Computed values

1. Al2NP (space group P3m1): rVV10 average volume per atom 15.4 Å³/atom
2. GeTiO4 (space group Pmn2_1): GGA-PBEsol E_form -2.47 eV/atom